First-principles data

Formula, System, Theory, Length of the H-O bond anchoring it to the surface prior to recoil [Å], q_Bader of the kicked H (before the kick) [e], Average Bader charge on the bonded O neighbours prior to recoil [e]
"Ge(100)(2×1) with every dimer capped by OH on one atom and H on the other, the OH groups all on the same side of the row", "recoil ejection of H from the surface, H recoil perpendicular to and away from the surface, outermost site, 1 H–O surface bond, cell area 1.28 nm², 0 K", r²SCAN, 0.97, 0.61, -1.19